Calculated properties

PET-OMat-S (machine-learned potential) gives Al3 B1 W8 (P422) a transverse elastic wave velocity in the polycrystal of 2.702 km s⁻¹ and a Debye temperature (elastic) of 366.4 K.